{"compound": "InGaZnO4 in the amorphous phase", "system": "Zn atom (bonded to 4 O; 3.81 Å from the defect) at an O vacancy holding one H (charge -1; as H on metal; the missing O was bonded to 2 In and 2 Zn; nearest metals Zn at 1.8 Å, Zn at 2.0 Å, In at 2.1 Å, In at 2.6 Å and Zn at 3.8 Å)", "method": "r2SCAN", "remark": "not checked against measurements; a learned potential made the glass; it may ionize in a larger cell; metals trap two of the electrons, and in HSE06 such forms are almost never as stable as charge +1; without the cell's charged background, about 0.2 eV higher per unit of positive charge; with the core hole its sign may differ", "initial-state Zn 1s core-level binding energy shift relative to the Zn average in the defect-free film [eV]": -0.10, "initial-state Zn 1s core-level shift (CLS) from the same atom's binding energy in the pristine structure [eV]": 0.27}
{"compound": "amorphous In-Zn oxide (In:Zn = 1:1)", "system": "Zn atom (bonded to 4 O; 3.44 Å from the defect) at interstitial H (charge -1; as a hydroxyl; nearest metals Zn at 2.5 Å, Zn at 2.6 Å, Zn at 2.7 Å, In at 2.9 Å and Zn at 3.2 Å)", "method": "r2SCAN", "remark": "not checked against measurements; a learned potential made the glass; it may ionize in a larger cell; metals trap two of the electrons, and in HSE06 such forms are almost never as stable as charge +1; without the cell's charged background, about 0.2 eV higher per unit of positive charge; with the core hole its sign may differ", "initial-state Zn 1s core-level binding energy shift relative to the Zn average in the defect-free film [eV]": 0.16, "initial-state Zn 1s core-level shift (CLS) from the same atom's binding energy in the pristine structure [eV]": -0.01}
{"compound": "amorphous Ga-Zn oxide (Ga:Zn = 1:2)", "system": "Zn atom (bonded to 4 O; to 3 O without the defect; 2.59 Å from the defect) at an O vacancy with one H 2.1 Å away (charge +1; as H on metal; the missing O was bonded to 3 Ga; the metals nearest to the vacant site are Ga at 1.9 Å, Ga at 2.2 Å, Ga at 2.4 Å, Zn at 2.6 Å and Zn at 2.7 Å)", "method": "r2SCAN", "remark": "not checked against measurements; a learned potential made the glass; without the cell's charged background, about 0.2 eV higher per unit of positive charge; with the core hole its sign may differ", "initial-state Zn 1s core-level binding energy shift relative to the Zn average in the defect-free film [eV]": 0.16, "initial-state Zn 1s core-level shift (CLS) from the same atom's binding energy in the pristine structure [eV]": -0.43}
{"compound": "amorphous In-Zn-O with In:Zn = 1:2", "system": "Zn atom (bonded to 4 O; 1.84 Å from the defect) at an O vacancy (charge +2; the missing O was bonded to 1 In and 3 Zn; nearest metals Zn at 1.8 Å, In at 2.5 Å, Zn at 2.5 Å, Zn at 2.6 Å and In at 3.3 Å)", "method": "r2SCAN", "remark": "not checked against measurements; a learned potential made the glass; includes a lasting rearrangement of the glass; without the cell's charged background, about 0.2 eV higher per unit of positive charge; with the core hole its sign may differ", "initial-state Zn 1s core-level binding energy shift relative to the Zn average in the defect-free film [eV]": 0.76, "initial-state Zn 1s core-level shift (CLS) from the same atom's binding energy in the pristine structure [eV]": 0.54}
{"compound": "non-crystalline In–Ga–Zn oxide with [In]:[Ga]:[Zn] = 3:1:1", "system": "Zn atom (bonded to 4 O; 3.32 Å from the defect) at an O vacancy with one H 2.1 Å away (charge -1; as H on metal; the missing O was bonded to 1 In and 3 Zn; the metals nearest to the vacant site are Zn at 1.6 Å, Zn at 1.9 Å, In at 2.0 Å, Zn at 2.7 Å and Zn at 3.3 Å)", "method": "r2SCAN", "remark": "not checked against measurements; a learned potential made the glass; it may ionize in a larger cell; metals trap two of the electrons, and in HSE06 such forms are almost never as stable as charge +1; without the cell's charged background, about 0.2 eV higher per unit of positive charge; with the core hole its sign may differ", "initial-state Zn 1s core-level binding energy shift relative to the Zn average in the defect-free film [eV]": 0.24, "initial-state Zn 1s core-level shift (CLS) from the same atom's binding energy in the pristine structure [eV]": 0.26}
{"compound": "amorphous In-Zn oxide (In:Zn = 1:3)", "system": "Zn atom (neighbours O at 2.04, 2.07, 2.09, 2.12 and 2.12 Å; nearest metal Zn at 2.99 Å), defect-free, quenched sample 7", "method": "r2SCAN", "remark": "not checked against measurements; a learned potential made the glass", "initial-state Zn 1s core-level binding energy shift relative to the Zn average in the defect-free film [eV]": -0.14}
{"compound": "amorphous In-Zn-O with In:Zn = 2:1", "system": "Zn atom (neighbours O at 1.91, 2.03 and 2.05 Å; H at 1.67 Å; nearest metal Zn at 2.84 Å; 1.67 Å from the defect) at interstitial H (charge -1; as H on metal; nearest metals Zn at 1.7 Å, In at 2.1 Å, In at 3.0 Å, Zn at 3.3 Å and In at 3.9 Å)", "method": "r2SCAN", "remark": "not checked against measurements; a learned potential made the glass; usually not the lowest form at this charge; without the cell's charged background, about 0.2 eV higher per unit of positive charge; with the core hole its sign may differ", "initial-state Zn 1s core-level binding energy shift relative to the Zn average in the defect-free film [eV]": 0.36, "initial-state Zn 1s core-level shift (CLS) from the same atom's binding energy in the pristine structure [eV]": -0.05}
{"compound": "amorphous Ga-Zn-O with Ga:Zn = 1:5", "system": "Zn atom (bonded to 4 O; 2.80 Å from the defect) at interstitial H (charge +1; as a hydroxyl; nearest metals Zn at 2.5 Å, Zn at 2.5 Å, Zn at 2.6 Å, Zn at 2.8 Å and Zn at 2.9 Å)", "method": "r2SCAN", "remark": "not checked against measurements; a learned potential made the glass; includes a lasting rearrangement of the glass; without the cell's charged background, about 0.2 eV higher per unit of positive charge; with the core hole its sign may differ", "initial-state Zn 1s core-level binding energy shift relative to the Zn average in the defect-free film [eV]": -0.35, "initial-state Zn 1s core-level shift (CLS) from the same atom's binding energy in the pristine structure [eV]": -0.06}
{"compound": "non-crystalline In–Ga–Zn oxide with [In]:[Ga]:[Zn] = 1:1:4", "system": "Zn atom (bonded to 4 O; 2.48 Å from the defect) (the lower in shift of 2 such) at interstitial H (charge -1; as a hydroxyl; nearest metals Zn at 2.5 Å, Zn at 2.5 Å, Zn at 2.5 Å, Zn at 2.8 Å and Ga at 3.2 Å)", "method": "r2SCAN", "remark": "not checked against measurements; a learned potential made the glass; it may ionize in a larger cell; metals trap two of the electrons, and in HSE06 such forms are almost never as stable as charge +1; without the cell's charged background, about 0.2 eV higher per unit of positive charge; with the core hole its sign may differ", "initial-state Zn 1s core-level binding energy shift relative to the Zn average in the defect-free film [eV]": 0.01, "initial-state Zn 1s core-level shift (CLS) from the same atom's binding energy in the pristine structure [eV]": 0.29}
{"compound": "amorphous In-Ga-Zn oxide (In:Ga:Zn = 1:3:6)", "system": "Zn atom (bonded to 3 O; 3.82 Å from the defect) at an O vacancy (charge +2; the missing O was bonded to 1 In, 1 Ga and 2 Zn; nearest metals Ga at 2.2 Å, Zn at 2.2 Å, Zn at 2.3 Å, In at 2.5 Å and Zn at 2.9 Å)", "method": "r2SCAN", "remark": "not checked against measurements; a learned potential made the glass; without the cell's charged background, about 0.2 eV higher per unit of positive charge; with the core hole its sign may differ", "initial-state Zn 1s core-level binding energy shift relative to the Zn average in the defect-free film [eV]": 0.26, "initial-state Zn 1s core-level shift (CLS) from the same atom's binding energy in the pristine structure [eV]": -0.03}
{"compound": "amorphous Ga-Zn-O with Ga:Zn = 2:1", "system": "Zn atom (bonded to 4 O and 1 H; to 4 O without the defect; 1.76 Å from the defect) at interstitial H (charge -1; as H on metal; nearest metals Ga at 1.6 Å, Zn at 1.8 Å, Ga at 3.0 Å, Ga at 3.1 Å and Ga at 3.2 Å)", "method": "r2SCAN", "remark": "not checked against measurements; a learned potential made the glass; usually not the lowest form at this charge; includes a lasting rearrangement of the glass; without the cell's charged background, about 0.2 eV higher per unit of positive charge; with the core hole its sign may differ", "initial-state Zn 1s core-level binding energy shift relative to the Zn average in the defect-free film [eV]": 0.53, "initial-state Zn 1s core-level shift (CLS) from the same atom's binding energy in the pristine structure [eV]": 0.27}
{"compound": "amorphous Ga-Zn oxide (Ga:Zn = 1:1)", "system": "Zn atom (bonded to 4 O; 2.69 Å from the defect) at interstitial H (charge +1; as a hydroxyl; nearest metals Ga at 2.4 Å, Zn at 2.7 Å, Ga at 2.8 Å, Zn at 2.8 Å and Ga at 3.4 Å)", "method": "r2SCAN", "remark": "not checked against measurements; a learned potential made the glass; without the cell's charged background, about 0.2 eV higher per unit of positive charge; with the core hole its sign may differ", "initial-state Zn 1s core-level binding energy shift relative to the Zn average in the defect-free film [eV]": 0.41, "initial-state Zn 1s core-level shift (CLS) from the same atom's binding energy in the pristine structure [eV]": 0.42}